Calculations on the reaction 2 MoOCl3(g) + 4 HI(g) → Mo(s) + MoO2Cl2(g) + 2 I2(g) + 4 HCl(g) with CCSD(T) with measured sublimation enthalpies yield a reaction enthalpy at 298 K of -0.32 eV. With ωB97M-V with measured sublimation enthalpies, we obtain for the reaction Ru(cymene)(chd)(g) + 16 (CH3)2NNH2(g) → Ru(s) + 16 CH3NCH2(g) + 16 HCN(g) + 27 H2(g) (chd: 1,3-cyclohexadiene, cymene: p-cymene) (remark: this method missed its lab check) a reaction enthalpy at 298 K of 22.98 eV.